Calculated properties

Q: What does DFT (r2SCAN) give for Hf3N4Y2 (P-3m1, No. 164)?
A: The calculated density is 10.06 g/cc, the decomposition energy (negative if stable) is 10 meV atom⁻¹, the cohesive energy is 6.93 eV/atom and the electronic DOS g(EF) is 0.28 per eV per atom.

Q: What does isotropic Eliashberg theory in r2SCAN give for Au4In2Na (I4/mmm, No. 139)?
A: The isotropic Eliashberg Tc (r2SCAN) is 1.7 K.

Task: estimate the optB86b-vdW result for Ca2ClCuO2 (R-3m, No. 166).
Answer: calculated density 3.26 g/cc and decomposition energy (negative if stable) 1 meV atom⁻¹

Task: estimate the phonons at Γ and the response to a field (r2SCAN) result for columbite MgNb2O6.
Answer: static permittivity entered in the AMSET transport calculation 21.7 and polar phonon effective energy ħω_eff 78 meV

Task: estimate the hybrid DFT (HSE06) result for As2Cs2Ge (Ibam, No. 72) (element: As).
Answer: main component Vzz of the arsenic EFG tensor -23.28 10²¹ V/m², As quadrupolar asymmetry parameter ηQ 0.73, nuclear quadrupole coupling constant (NQCC) of ⁷⁵As 175.0 MHz and zero-field NQR frequency ν_NQR of ⁷⁵As 94.9 MHz

Task: estimate the DFT (r2SCAN) result for Cd2InSr (Amm2, No. 38).
Answer: heat of formation -0.39 eV/atom

Task: estimate the DFT (r2SCAN) result for Co3FeNi3 (R3, No. 146).
Answer: heat of formation -0.03 eV/atom

Task: estimate the r2SCAN, harmonic result for CuTe2Y (P2/m, No. 10).
Answer: r2SCAN wavenumber of the lowest Γ-point optical phonon (negative when imaginary) 55 1/cm, r2SCAN maximum zone-center phonon frequency without the nonanalytic correction 182 1/cm, r2SCAN frequency of the softest cell-doubling mode (imaginary shown as negative) 12 1/cm, phonon ω_min (r2SCAN, negative if imaginary, else 0) 0 1/cm, highest lattice vibrational frequency from the r2SCAN meta-GGA 202 1/cm and average phonon frequency (r2SCAN) 112 1/cm

Q: What does DFT (r2SCAN) give for Y3Cu2Ga3 (Cmcm)?
A: The computed band gap is 0.00 eV.

Task: estimate the r2SCAN+rVV10 result for Si2Se (Cmcm).
Answer: G 27 GPa and E-modulus 67 GPa

Task: estimate the DFT (r2SCAN) result for stannite Cu2S4SiZn (I-42m, No. 121).
Answer: heat of formation -0.68 eV/atom

Task: estimate the DFT (r2SCAN) result for SrZrN2 (R-3m).
Answer: highest principal lattice thermal conductivity (LTC) at room temperature from an r2SCAN phonon BTE calculation 4.96 W/m-K

Q: What does hybrid DFT (HSE06) give for Al6IrO12 (R-3)?
A: The computed band gap is 1.71 eV.

Q: What does Boltzmann equation in r2SCAN give for CuZn2AlTe4 (I-42m)?
A: The relative coherence contribution to the lattice thermal conductivity at room temperature (BTE, r2SCAN) is 0.90 %, the maximum-to-minimum directional phonon thermal conductivity ratio at room temperature from the r²SCAN functional is 1.01, the smallest principal value of the lattice thermal conductivity tensor at room temperature calculated with the r²SCAN functional is 11.22 W/m-K, the mean relative phonon linewidth at room temperature (r2SCAN) is 1.0 % and the r2SCAN BTE lattice thermal conductivity at room temperature, averaged over x, y and z is 11.26 W/m-K.

Task: estimate the DFT (r2SCAN) result for the (103) surface of MgCdZn2Te4 (I-42m).
Answer: specific surface energy 0.43 J m⁻²

Q: What does hybrid DFT (HSE06) give for Cd2S4Si (I-42m, No. 121)?
A: The computed minimum direct band gap is 3.63 eV, the calculated density is 3.62 g/cc and the decomposition energy (negative if stable) is -2 meV atom⁻¹.

Q: What does DFT (r2SCAN) give for N4Ta2Tm (Cmcm, No. 63)?
A: The bulk modulus K is 276 GPa.

Task: estimate the DFT-PBEsol result for B2CErRh2 (I4/mmm, No. 139).
Answer: heat of formation -0.61 eV/atom

Task: estimate the r2SCAN, harmonic result for Ba3PtSb2 (Pnma, No. 62).
Answer: highest lattice vibrational frequency from the r2SCAN meta-GGA 140 1/cm, r2SCAN frequency of the softest cell-doubling mode (imaginary shown as negative) 19 1/cm, ω_upper/ω_lower of the lowest phonon gap (r2SCAN, 1 if none) 1, 1D u_rms(Sb) at 0 K (r2SCAN) 0.0417 Å, antimony phonon band centre ωav (r2SCAN) 96 1/cm and r²SCAN average force constant of antimony 73 N/m

Task: estimate the r2SCAN, with independent particles result for IrMnZr (Imma, No. 74).
Answer: extinction coefficient k of the film at 193 nm 2.26, Re(ñ) of the film at 193 nm 1.24 and film thickness required to reach an optical density of 3 at 193 nm 49 nm

Q: What does isotropic Eliashberg theory in r2SCAN give for N2ScZr (P4/mmm, No. 123)?
A: The superconducting critical temperature Tc (isotropic Migdal–Eliashberg, r2SCAN, with any spin–orbit coupling correction) is 1.0 K.

Task: estimate the r2SCANh result for Cd3PI3 (Pm).
Answer: static dielectric constant 8.4

Task: estimate the r2SCAN+rVV10 result for InS (P63/mmc, No. 194).
Answer: heat of formation -0.69 eV/atom
When InS (Pnnm) is measured, the formation enthalpy is -138.1 kJ/mol, or -0.7157 eV/atom (298.15 K).

Q: What does DFT (r2SCAN) give for Lu3Os (Pnma, No. 62)?
A: The calculated density is 12.20 g/cc, the decomposition energy (negative if stable) is -26 meV atom⁻¹, the cohesive energy is 5.59 eV/atom and the electronic DOS g(EF) is 0.62 per eV per atom.